First-principles data

compound	symmetry	case	theory	remark	result
Mo (110), bare	-	reaction HfCp(OMe)3 → Hf(OMe)3* + C5H5* (HfCp(OMe)3 = (cyclopentadienyl)trimethoxohafnium), supercell area 1.12 nm², p_gas = 10 Pa	transition-state theory on r²SCAN+rVV10	this method missed its lab check on sticking probabilities; crowded by its periodic images; from a constrained structure, not a true saddle; the product can fall back, so it assumes a further step that takes 1 s; with estimated vibrations	log10 of the net turnover frequency in s⁻¹ at 150 °C, neglecting competing reactions 1.6; log10 of the net turnover frequency in s⁻¹ at 250 °C, neglecting competing reactions 3.5; log10 of the net turnover frequency in s⁻¹ at 350 °C, neglecting competing reactions 3.5; log10 of the net turnover frequency in s⁻¹ at 450 °C, neglecting competing reactions 3.0
interstitial O in amorphous In-Ga-Zn oxide (In:Ga:Zn = 1:1:4)	-	at a site where it rests at charge 0 as a peroxide ion, with O bonded to Zn at 2.09 Å, Zn at 2.48 Å, In at 2.58 Å, and O bonded to Zn at 2.07 Å, In at 2.20 Å, In at 2.23 Å, Fermi level at the conduction band minimum, against ½O2	HISS	a learned potential made the glass; not checked against measurements, and a related check on crystals missed; one site in one model	ΔEf (charge 0) 1.19 eV; ΔEf (charge -2) -1.64 eV
HCHO adsorbed on Ni-terminated δ-Ni2Si(100) (axes b < a < c)	-	-	optB88-vdW//rev-vdW-DF2	the same calculation in rev-vdW-DF2 missed its lab check	adsorption energy (negative values indicate binding) -1.09 eV; formation energy relative to CH₄(g), H₂O(g) and H₂(g) 1.17 eV
IrAl	Pm-3m	free-standing 2.96 nm thick (110) film, 14 atomic layers, 300 K, current along [1-10]	PBEsol + non-self-consistent spin-orbit coupling on rescaled r²SCAN geometries	not checked against measurements	conductance per unit width in the ballistic limit (Fermi energy shifted by -0.2 eV) 9.94 G₀/nm; conductance per unit width in the ballistic limit (Fermi energy shifted by -0.1 eV) 9.81 G₀/nm; conductance per unit width in the ballistic limit (Fermi energy shifted by +0.1 eV) 9.86 G₀/nm; conductance per unit width in the ballistic limit (Fermi energy shifted by +0.2 eV) 11.0 G₀/nm
gaseous AlCl2(OSiMe3)⁺	-	doublet, cation of: dichloro(trimethylsiloxo)aluminium	ωB97X-D3(BJ)	-	stockholder (Hirshfeld) charge on Al 0.66 e; lowest Hirshfeld partial charge on any Cl atom -0.15 e; max. Hirshfeld charge on one Cl atom -0.13 e; Hirshfeld charge on the trimethylsiloxo ligand 0.62 e; integrated spin density on the Al atom (Hirshfeld partitioning) 0.00; spin population (Hirshfeld) of each chlorine atom 0.00
in-plane Se divacancy in free-standing puckered monolayer GeSe	-	-	HSE06 hybrid DFT	the same atoms are lower as another defect; not checked against measurements	uncharged defect formation energy with solid selenium as the reservoir 3.28 eV; ΔEf, neutral charge state, Ge-rich conditions 2.56 eV; ΔEf, neutral charge state, Se-rich conditions 3.28 eV
Ta	Im-3m	Mo migration by the vacancy mechanism, on Ta's site, paired with a vacancy of Ta	PBEsol on r²SCAN geometries	not checked against measurements	3D migration barrier 1.34 eV; peak energy of the highest impurity–vacancy exchange step, measured from the most strongly bound impurity–vacancy pair 1.34 eV; Eb(solute–vacancy), with Eb > 0 for attraction 0.11 eV
polar orthorhombic (Pca21) Hf₀.₅Zr₀.₅O₂ with B on 6.25% of the cation sites and compensating vacancies on 1.56% of the O sites	-	mechanically free, single Hf₁₅Zr₁₅B₂O₆₃ SQS, monodomain, long axis as 1, polarization as 3, sign of P taken from the fluorite reference	r²SCAN+rVV10	not checked against measurements; uncertain, as one strain is very soft	piezoelectric charge constant d33 -2.2 pm/V; piezoelectric charge constant d31 -1.4 pm/V; piezoelectric charge constant d32 -2.0 pm/V; piezoelectric charge constant d15 -0.9 pm/V; piezoelectric charge constant d24 7.8 pm/V
the aqueous half-reaction [Cu(C4H4O6)(H2O)3] + e⁻ ⇌ [Cu(C4H4O6)(H2O)2]⁻ + H2O	-	ligand, in any protonation state: L-tartrate	PBE0-D3(BJ)/SMD//B3LYP-D4 with 12 explicit outer waters	the method's mean absolute error on like measurements is 0.19 V	standard-state reduction potential referenced to SHE -0.06 V
copper dialuminide	No. 140	Fe-for-Al substitution	r2SCAN meta-GGA	not checked against measurements	relative formation energy of Fe (most stable site = 0) under extreme Cu-rich conditions, at which a native defect forms at no energy cost 0.00 eV; relative formation energy of Fe (most stable site = 0) under extreme Al-rich conditions, at which a native defect forms at no energy cost 1.32 eV; defect formation energy relative to the lowest-energy Fe site, with chemical potentials halfway between their extremes 0.65 eV
amorphous In-Ga-Zn-O (In:Ga:Zn = 2:1:1)	-	Zn atom (bonded to 4 O; to 5 O without the defect; 3.72 Å from the defect) at an O vacancy holding one H (charge +1; as H on metal; the missing O was bonded to 1 In, 1 Ga and 1 Zn; nearest metals Zn at 1.7 Å, In at 2.1 Å, Ga at 2.5 Å, Ga at 3.0 Å and Zn at 3.6 Å)	LAK on r²SCAN geometries	such values missed their lab check; a learned potential made the glass; includes a lasting rearrangement of the glass	electric quadrupole interaction constant C_Q(⁶⁷Zn) -22.3 MHz
amorphous In-Ga-Zn-O (In:Ga:Zn = 1:3:6)	-	Ga atom (with a share of the trapped electrons; neighbours O at 1.89, 1.95 and 2.02 Å; nearest metal Zn at 2.52 Å; 1.55 Å from the defect) at an O vacancy (charge 0; the missing O was bonded to 1 Ga and 3 Zn; nearest metals Zn at 1.5 Å, Ga at 1.5 Å, Zn at 2.0 Å, Zn at 2.3 Å and Zn at 3.4 Å)	LAK on r²SCAN geometries	such values missed their lab check; a learned potential made the glass	⁷¹Ga NMR quadrupolar coupling parameter C_Q -19.1 MHz; electric field gradient asymmetry parameter 0.36
the reaction OH* → H* + O* on Ru(10-15) precovered with 8.9 O per nm²	-	1.35 nm² cell	harmonic transition-state theory on rev-vdW-DF2	this method missed its lab check on clean surfaces' barriers; the layer rearranges into a higher form than its reference, and a lower one may exist; the barrier may be too high, as the path starts above the reactants' lowest state; the search may have missed a lower arrangement of the layer	log10(kf/s⁻¹) at 200 °C 0.9; log10(kf/s⁻¹) at 300 °C 3.0; log10(kf/s⁻¹) at 400 °C 4.5; log10 of the reverse reaction rate per site in s⁻¹ at unit coverages and 300 °C 8.6
diamond cubic Si	Fd-3m	Ta on Si's site, charge +1, Ta relaxed off the site	HSE06 hybrid DFT	from a small supercell, whose images affect the defect strongly	minimum principal value of the onsite force-constant tensor Φii of the tantalum atom 6.9 eV/Å²; on-site force constant of Ta along the intermediate principal axis 19.8 eV/Å²; maximum principal value of the onsite force-constant tensor Φii of the tantalum atom 19.8 eV/Å²
the aqueous reaction Cl2 + SiH2(SiH3)2 → SiH3Cl + SiH2Cl(SiH3)	-	undissociated molecules at 1 mol/L in pure water, no explicit solvent	ωB97M-V/SMD//B3LYP-D4	checked against only a few measurements	reaction free energy at 25 °C -355.1 kJ mol⁻¹; ΔrE (electronic) -356.7 kJ mol⁻¹
alpha-alumina	No. 167	Si–vacancy complex (Si_Al–V_Al), charge -1, spin 1/2, about C1 symmetry, nucleus: Si with 6 O at 1.75 to 1.88 Å, part of the defect, 5.48 Å from the atom with the most spin	PBEsol on HSE06 geometries	the isotropic part lacks core polarization	isotropic hyperfine constant a(²⁹Si) 0.39 MHz; ²⁹Si anisotropic hyperfine parameter b (with A∥ = a + 2b) -0.08 MHz
one Cl atom replacing one O atom in amorphous Ga-Zn oxide (Ga:Zn atomic ratio 1:5)	-	averaged over sites	HSE06 (relaxed in HSE06)	a learned potential made the glass; not checked against measurements; some of its traps are shallow in r2SCAN, and may ionise in a larger cell	transition level ε(+/-) measured down from the CBM -0.17 eV
gas-phase ion-pair formation e⁻ + Hf(OEt) → Hf⁺ + OEt⁻ + e⁻	-	-	r²SCAN-D4//ωB97X-D3(BJ)	not checked against measurements; an atom's spin-orbit lowering may be too small	thermochemical threshold Eth(0 K) 10.15 eV
one Ar atom on substrate-free graphene with a hexagonal six-vacancy cluster and O_C substitutions at its 6 rim sites	-	-	RPBE-D3(0) on r²SCAN+rVV10 geometries	r2SCAN+rVV10 missed its lab check on the few such cases measured; partly strain, at r2SCAN+rVV10's lattice constant	ΔETS for permeation (vs. free gas) 0.58 eV; activation barrier Ea for the physisorbed species to penetrate the sheet 0.67 eV
amorphous In-Ga-Zn-O (In:Ga:Zn = 3:1:1)	-	O atom (neighbours Ga at 1.83 Å (which has 3 O), In at 2.10 Å (6 O), In at 2.21 Å (5 O); 3.01 Å from the defect) at an O vacancy (charge +1; the missing O was bonded to 2 In, 1 Ga and 1 Zn; nearest metals Ga at 1.6 Å, In at 2.2 Å, In at 2.3 Å, Zn at 2.6 Å and Ga at 3.2 Å)	LAK on r²SCAN geometries	a learned potential made the glass; the structure isn't a minimum in HSE06; it may ionize in a larger cell; this form is never the stable one in HSE06	integrated s spin density within the atom's PAW sphere 0.005 electrons; l = 1 projected spin population in the atom's PAW augmentation sphere 0.047 electrons
SiH₃Cl on the Si/Ti-terminated C54 TiSi₂(131) surface (a < b < c setting)	-	-	detailed balance with unit sticking on r²SCAN+rVV10//rev-vdW-DF2	the same calculation in rev-vdW-DF2 missed its lab check on binding energies; some starts fell apart, so it may be short-lived	log10 of the rate constant for desorption in s⁻¹ at 200 °C -0.4; log10 of the rate constant for desorption in s⁻¹ at 300 °C 2.5; log10 of the rate constant for desorption in s⁻¹ at 400 °C 4.5
the reaction Mo(NH2)F5* → Mo(NH)F5* + H* on Mo/N-terminated β-Mo2N(001)	-	-	harmonic transition-state theory on rev-vdW-DF2	this method missed its lab check on barriers	log10(kf/s⁻¹) at 200 °C 2.0; log10(kf/s⁻¹) at 300 °C 3.9; log10(kf/s⁻¹) at 400 °C 5.3; log10 of the reverse reaction rate per site in s⁻¹ at unit coverages and 300 °C 1.6
amorphous In-Zn-O with In:Zn = 1:1	-	Zn atom (bonded to 4 O; 3.11 Å from the defect) at interstitial H (charge -1; as H on metal; nearest metals Zn at 1.6 Å, In at 2.1 Å, In at 2.3 Å, Zn at 2.6 Å and Zn at 3.1 Å)	r2SCAN meta-GGA	such values missed their lab check; a learned potential made the glass; usually not the lowest form at this charge; includes a lasting rearrangement of the glass	electric quadrupole interaction constant C_Q(⁶⁷Zn) -24.7 MHz; electric field gradient asymmetry parameter 0.35
reaction Ni(tmeda)Cl2* → Ni(CH3N(CH3)CH2CHN(CH3)CH3)Cl2* + H* on Al/Ni-terminated NiAl(110)	-	tmeda: tetramethylethylenediamine	optB88-vdW//rev-vdW-DF2	this method puts whole depositions too far uphill	reaction energy with each species adsorbed separately -0.42 eV
fcc Rh(111) / Si-terminated fluorite NiSi2(111) junction	-	listed bottom to top, common cell with 13:7 surface unit cells, peak strain 2%, successive crystals' close-packed directions rotated 5°	r2SCAN meta-GGA	an idealized interface	bottom Rh net Bader charge per unit interface area -5.1 e/nm²; Q_Bader/A of the upper NiSi₂ 5.1 e/nm²
one N atom replacing one O atom in amorphous In-Ga oxide (In:Ga atomic ratio 2:1)	-	O site, originally CN = 3 with r(O–Ga) = 1.86, 1.94 Å and r(O–In) = 2.26 Å, EC − EF = 0, w.r.t. ½N₂ and ½O₂	HSE06 hybrid DFT	a learned potential made the glass; not checked against measurements, and a related check on crystals missed; one site in one model	ΔEf (charge +1) 4.85 eV; ΔEf (charge -1) 3.86 eV
hexagonal gallium nitride	-	B–Li complex (B_Ga–Liᵢ), energetically preferred configuration in each charge state	r2SCAN meta-GGA	not checked against measurements	lowest principal value of the force dipole tensor at defect charge q = +1, Fermi level at the top of the valence band (positive when it dilates the crystal) -12.3 eV; intermediate principal double-force moment of the defect (elastic dipole, positive = expansive), charge +1, Fermi level at the top of the valence band -8.0 eV; maximum principal elastic dipole, charge +1, EF − E_VBM = 0 (positive for expansion) -7.7 eV
H_i close to the Si(001)–Si₄O₅N₂ boundary	-	Δz = 1.3 Å into Si from interface 1, 1 Si bonded in the +1 state, 1 Si in the -1 state	r2SCAN meta-GGA	one site in one model; includes a wider rearrangement of the stack; a lower state of another sort isn't counted; not converged with the cell's size; its depth differs with its charge; the same calculation in HSE06 missed its lab check	effective U for charge state 0 -1.37 eV
S impurity at the Σ9 (114)[11̄0] symmetric tilt grain boundary in face-centered cubic Rh	-	A = 1.23 nm² per solute	RPBE	only its sign in r2SCAN was checked against measurements; the fracture surfaces are metastable	Rice-Wang change in work of separation per solute atom, solute at its most stable site on either fracture surface (negative if embrittling) -2.90 eV
amorphous InGaZnO4 (cooled at 3 K/ps)	-	O atom (bonded to 1 Ga and 3 Zn; 3.21 Å from the defect) at an O vacancy holding two H (charge 0; as two H on metals; the missing O was bonded to 3 In and 1 Zn; nearest metals Zn at 1.9 Å, In at 2.2 Å, In at 2.2 Å, In at 2.3 Å and Ga at 3.1 Å)	r2SCAN meta-GGA	not checked against measurements; a learned potential made the glass; with the core hole its sign may differ	initial-state O 1s core-level shift (CLS) from the mean O binding energy in the defect-free film 0.12 eV; initial-state chemical shift of the O 1s XPS binding energy from the same atom's defect-free value 0.11 eV
NH3 adsorbed on Ir(111) precovered with 1.9 (EtCp) per nm²	-	1.61 nm² cell	rev-vdW-DF2	this method missed its lab check on clean surfaces	adsorption energy (negative values indicate binding) -0.92 eV
the aqueous cleavage of the Ge-O bond of GeF3-OGe(OH)3 (a cluster model of GeO2) by HCl	-	3 further explicit waters, etchant at 1 mol/L, its parts already together, associative path	B3LYP-D4/C-PCM	this method missed its lab check	increase in Gibbs energy at 25 °C across the pair of points setting the barrier in ωB97M-V 20.7 kJ mol⁻¹